Calculated properties

Task: estimate the PBEsol result for Cu<sub>3</sub>AgBi<sub>2</sub>O<sub>6</sub> (#14).
Answer: theoretical band-gap energy 0.00 eV

Q: What does PBEsol give for the CaBe2Ge2-type ThCo<sub>2</sub>P<sub>2</sub> (100) surface (8.0 Å thick film)?
A: The theoretical band-gap energy is 0.00 eV.